Computed values

| formula | symmetry | theory | formation energy from the elements [eV/atom] |
|---|---|---|---|
| Sb4TeSe5 | P21/m | r²SCAN+rVV10 | -0.25 |
| half-Heusler NiHfSi | - | DFT-r2SCAN | -0.85 |